{"formula": "Ba3In2Ge4", "sg": "C2/m", "case": "(110) surface, 8.4 Å film", "xc": "HSE06", "VBM depth below vacuum [eV]": 2.79}